First-principles data

r2SCAN gives La₃RhIn in C2/m, no. 12 a PDOS(EF) of lanthanum 5d orbitals per eV per atom of La of 0.91, a PDOS(EF) of lanthanum 4f orbitals per eV per atom of La of 0.095, a PDOS(EF) of rhodium 4d orbitals per eV per atom of Rh of 0.18, a PDOS(EF) of indium 5s orbitals per eV per atom of In of 0.047 and a PDOS(EF) of indium 5p orbitals per eV per atom of In of 0.60.
r2SCAN+rVV10 predicts that ordered LaSe₀.₂₅S₀.₇₅ in Pm-3m, no. 221 has a PDOS(EF) of lanthanum 5d orbitals per eV per atom of La of 0.83, a PDOS(EF) of lanthanum 4f orbitals per eV per atom of La of 0.21, a PDOS(EF) of selenium 4p orbitals per eV per atom of Se of 0.063 and a PDOS(EF) of sulfur 3p orbitals per eV per atom of S of 0.063.
r2SCAN predicts that Pd3Pt4In in I4/mmm has a PDOS(EF) of palladium 4d orbitals per eV per atom of Pd of 1.20, a PDOS(EF) of platinum 5d orbitals per eV per atom of Pt of 1.23, a PDOS(EF) of indium 5s orbitals per eV per atom of In of 0.12 and a PDOS(EF) of indium 5p orbitals per eV per atom of In of 0.11.
r2SCAN+rVV10 gives MgZrBi₂ in P4/mmm, no. 123 a PDOS(EF) of zirconium 4d orbitals per eV per atom of Zr of 1.05, a PDOS(EF) of bismuth 6s orbitals per eV per atom of Bi of 0.031 and a PDOS(EF) of bismuth 6p orbitals per eV per atom of Bi of 0.32.
r2SCAN gives CaY₃Cu₄ in R-3m, no. 166 a PDOS(EF) of calcium 3d orbitals per eV per atom of Ca of 0.44, a PDOS(EF) of yttrium 4d orbitals per eV per atom of Y of 0.81 and a PDOS(EF) of copper 3d orbitals per eV per atom of Cu of 0.093.
r2SCAN+rVV10 gives Sr₂Pd₃Bi₅ in Cmc2₁, no. 36 a PDOS(EF) of strontium 4d orbitals per eV per atom of Sr of 0.23, a PDOS(EF) of palladium 4d orbitals per eV per atom of Pd of 0.18, a PDOS(EF) of bismuth 6s orbitals per eV per atom of Bi of 0.043 and a PDOS(EF) of bismuth 6p orbitals per eV per atom of Bi of 0.39.
r2SCAN gives La3Pt4Ge6 in P21/m a PDOS(EF) of lanthanum 5d orbitals per eV per atom of La of 0.44, a PDOS(EF) of lanthanum 4f orbitals per eV per atom of La of 0.086, a PDOS(EF) of platinum 5d orbitals per eV per atom of Pt of 0.21, a PDOS(EF) of germanium 4s orbitals per eV per atom of Ge of 0.043 and a PDOS(EF) of germanium 4p orbitals per eV per atom of Ge of 0.30.
r2SCAN predicts that Sr₂Au₃Bi in Fmmm, no. 69 has a PDOS(EF) of strontium 4d orbitals per eV per atom of Sr of 0.32, a PDOS(EF) of gold 5d orbitals per eV per atom of Au of 0.065, a PDOS(EF) of bismuth 6s orbitals per eV per atom of Bi of 0.015 and a PDOS(EF) of bismuth 6p orbitals per eV per atom of Bi of 0.43.
r2SCAN gives TiFeGe₂ in P4/nmm, no. 129 a PDOS(EF) of titanium 3d orbitals per eV per atom of Ti of 0.79, a PDOS(EF) of iron 3d orbitals per eV per atom of Fe of 0.48, a PDOS(EF) of germanium 4s orbitals per eV per atom of Ge of 0.016 and a PDOS(EF) of germanium 4p orbitals per eV per atom of Ge of 0.19.
r2SCAN gives ordered ScHf₀.₂₅Zr₀.₇₅ in Pmn2₁, no. 31 a PDOS(EF) of scandium 3d orbitals per eV per atom of Sc of 1.04, a PDOS(EF) of hafnium 5d orbitals per eV per atom of Hf of 1.06 and a PDOS(EF) of zirconium 4d orbitals per eV per atom of Zr of 1.08.
r2SCAN gives Ag₂Au₉Sn in P4/mmm, no. 123 a PDOS(EF) of silver 4d orbitals per eV per atom of Ag of 0.043, a PDOS(EF) of gold 5d orbitals per eV per atom of Au of 0.11, a PDOS(EF) of tin 5s orbitals per eV per atom of Sn of 0.15 and a PDOS(EF) of tin 5p orbitals per eV per atom of Sn of 0.62.
r2SCAN predicts that AuGe₂ in Pnnm, no. 58 has a PDOS(EF) of gold 5d orbitals per eV per atom of Au of 0.048, a PDOS(EF) of germanium 4s orbitals per eV per atom of Ge of 0.032 and a PDOS(EF) of germanium 4p orbitals per eV per atom of Ge of 0.31.
r2SCAN+rVV10 predicts that Cs₂Y₂Bi₂S in I4/mmm, no. 139 has a PDOS(EF) of yttrium 4d orbitals per eV per atom of Y of 0.11, a PDOS(EF) of bismuth 6s orbitals per eV per atom of Bi of 0.005, a PDOS(EF) of bismuth 6p orbitals per eV per atom of Bi of 0.75 and a PDOS(EF) of sulfur 3p orbitals per eV per atom of S of 0.052.
r2SCAN predicts that Hf3VMn8 in Cm has a PDOS(EF) of hafnium 5d orbitals per eV per atom of Hf of 0.56, a PDOS(EF) of vanadium 3d orbitals per eV per atom of V of 0.59 and a PDOS(EF) of manganese 3d orbitals per eV per atom of Mn of 0.49.
r2SCAN predicts that TaNb₁₂Rh₃ in Pmmm, no. 47 has a PDOS(EF) of tantalum 5d orbitals per eV per atom of Ta of 1.08, a PDOS(EF) of niobium 4d orbitals per eV per atom of Nb of 0.81 and a PDOS(EF) of rhodium 4d orbitals per eV per atom of Rh of 0.46.
r2SCAN gives Ba₂Pt₆GaSb in C2/m, no. 12 a PDOS(EF) of barium 5d orbitals per eV per atom of Ba of 0.15, a PDOS(EF) of platinum 5d orbitals per eV per atom of Pt of 0.24, a PDOS(EF) of gallium 4s orbitals per eV per atom of Ga of 0.019, a PDOS(EF) of gallium 4p orbitals per eV per atom of Ga of 0.26, a PDOS(EF) of antimony 5s orbitals per eV per atom of Sb of 0.040 and a PDOS(EF) of antimony 5p orbitals per eV per atom of Sb of 0.40.
r2SCAN predicts that La₃YNi₂ in C2/m, no. 12 has a PDOS(EF) of lanthanum 5d orbitals per eV per atom of La of 1.00, a PDOS(EF) of lanthanum 4f orbitals per eV per atom of La of 0.087, a PDOS(EF) of yttrium 4d orbitals per eV per atom of Y of 0.74 and a PDOS(EF) of nickel 3d orbitals per eV per atom of Ni of 0.25.
r2SCAN+rVV10 gives HgPtBr₅ in C2/c, no. 15 a PDOS(EF) of mercury 5d orbitals per eV per atom of Hg of 0.001, a PDOS(EF) of platinum 5d orbitals per eV per atom of Pt of 0.18 and a PDOS(EF) of bromine 4p orbitals per eV per atom of Br of 0.047.
r2SCAN predicts that V₃CrB₄ in Pmm2, no. 25 has a PDOS(EF) of vanadium 3d orbitals per eV per atom of V of 0.63, a PDOS(EF) of chromium 3d orbitals per eV per atom of Cr of 0.84 and a PDOS(EF) of boron 2p orbitals per eV per atom of B of 0.063.
r2SCAN predicts that Mo2Pd4Pt3 in P-1 has a PDOS(EF) of molybdenum 4d orbitals per eV per atom of Mo of 1.10, a PDOS(EF) of palladium 4d orbitals per eV per atom of Pd of 0.44 and a PDOS(EF) of platinum 5d orbitals per eV per atom of Pt of 0.53.
r2SCAN gives Ca₃Ag₂Sn in P-3m1, no. 164 a PDOS(EF) of calcium 3d orbitals per eV per atom of Ca of 0.29, a PDOS(EF) of silver 4d orbitals per eV per atom of Ag of 0.019, a PDOS(EF) of tin 5s orbitals per eV per atom of Sn of 0.024 and a PDOS(EF) of tin 5p orbitals per eV per atom of Sn of 0.18.
r2SCAN gives Mn₅Rh₆Al in Immm, no. 71 a PDOS(EF) of manganese 3d orbitals per eV per atom of Mn of 0.28, a PDOS(EF) of rhodium 4d orbitals per eV per atom of Rh of 0.53 and a PDOS(EF) of aluminum 3p orbitals per eV per atom of Al of 0.22.
r2SCAN gives ScRuRhAl in Pmmm a PDOS(EF) of scandium 3d orbitals per eV per atom of Sc of 0.22, a PDOS(EF) of ruthenium 4d orbitals per eV per atom of Ru of 0.43, a PDOS(EF) of rhodium 4d orbitals per eV per atom of Rh of 0.37 and a PDOS(EF) of aluminum 3p orbitals per eV per atom of Al of 0.25.
r2SCAN gives ordered NiGe₀.₇₅Si₀.₂₅ in Pm, no. 6 a PDOS(EF) of nickel 3d orbitals per eV per atom of Ni of 0.28, a PDOS(EF) of germanium 4s orbitals per eV per atom of Ge of 0.054, a PDOS(EF) of germanium 4p orbitals per eV per atom of Ge of 0.18 and a PDOS(EF) of silicon 3p orbitals per eV per atom of Si of 0.18.
r2SCAN gives Sc₄AgS₂ in Cmcm, no. 63 a PDOS(EF) of scandium 3d orbitals per eV per atom of Sc of 0.69, a PDOS(EF) of silver 4d orbitals per eV per atom of Ag of 0.054 and a PDOS(EF) of sulfur 3p orbitals per eV per atom of S of 0.040.
r2SCAN predicts that CaMg₁₄Co in Pm, no. 6 has a PDOS(EF) of calcium 3d orbitals per eV per atom of Ca of 0.76 and a PDOS(EF) of cobalt 3d orbitals per eV per atom of Co of 0.43.
r2SCAN gives FeIrZn in Cmcm, no. 63 a PDOS(EF) of iron 3d orbitals per eV per atom of Fe of 0.73, a PDOS(EF) of iridium 5d orbitals per eV per atom of Ir of 0.34 and a PDOS(EF) of zinc 3d orbitals per eV per atom of Zn of 0.011.
r2SCAN gives MgAuP in P3m1, no. 156 a PDOS(EF) of gold 5d orbitals per eV per atom of Au of 0.057 and a PDOS(EF) of phosphorus 3p orbitals per eV per atom of P of 0.15.
r2SCAN predicts that La₂C₂Te in C2/c, no. 15 has a PDOS(EF) of lanthanum 5d orbitals per eV per atom of La of 0.22, a PDOS(EF) of lanthanum 4f orbitals per eV per atom of La of 0.050, a PDOS(EF) of carbon 2p orbitals per eV per atom of C of 0.13, a PDOS(EF) of tellurium 5s orbitals per eV per atom of Te of 0.001 and a PDOS(EF) of tellurium 5p orbitals per eV per atom of Te of 0.030.
r2SCAN gives Ta₄Nb₂Ge₃C₃ in C2/c, no. 15 a PDOS(EF) of tantalum 5d orbitals per eV per atom of Ta of 0.40, a PDOS(EF) of niobium 4d orbitals per eV per atom of Nb of 0.50, a PDOS(EF) of germanium 4s orbitals per eV per atom of Ge of 0.026, a PDOS(EF) of germanium 4p orbitals per eV per atom of Ge of 0.24 and a PDOS(EF) of carbon 2p orbitals per eV per atom of C of 0.090.
r2SCAN+rVV10 predicts that Ba₃SiN₃ in Cmce, no. 64 has a PDOS(EF) of barium 5d orbitals per eV per atom of Ba of 0.21, a PDOS(EF) of silicon 3p orbitals per eV per atom of Si of 0.007 and a PDOS(EF) of nitrogen 2p orbitals per eV per atom of N of 0.028.
r2SCAN predicts that Ti₈Sn₂Sb in C2/m, no. 12 has a PDOS(EF) of titanium 3d orbitals per eV per atom of Ti of 0.67, a PDOS(EF) of tin 5s orbitals per eV per atom of Sn of 0.013, a PDOS(EF) of tin 5p orbitals per eV per atom of Sn of 0.086, a PDOS(EF) of antimony 5s orbitals per eV per atom of Sb of 0.009 and a PDOS(EF) of antimony 5p orbitals per eV per atom of Sb of 0.064.